Crystal	Symmetry	System	Theory	Remark	Result
4H-SiC	-	complex formed by an O dopant on a C site and a N dopant on a C site (OC–NC), h-site C next to h-site C, N↑ − N↓ equivalent to 1 μB with defect charge +2 and 0 μB with defect charge +1, not the ground-state form but a metastable one at charge +1	DFT (r2SCAN)	the pair isn't bound at some charges	configuration-coordinate difference ΔQ between the q = +2 and q = +1 equilibrium geometries 2.45 amu^½ Å; peak atomic displacement for the +2/+1 charge-state pair 0.26 Å
α-Al2O3	R-3c	complex formed by the O vacancy and a La dopant on an Al site (VO–LaAl), μ_tot(q = +3) = 1 μB, μ_tot(q = +2) = 0 μB	DD-r²SCAN	-	configuration-coordinate difference ΔQ between the q = +3 and q = +2 equilibrium geometries 1.74 amu^½ Å; peak atomic displacement for the +3/+2 charge-state pair 0.18 Å